Computed values

GaIn$_{3}$Te$_{3}$Se [Cm] by DFT-r2SCAN => computed band gap 0.00 eV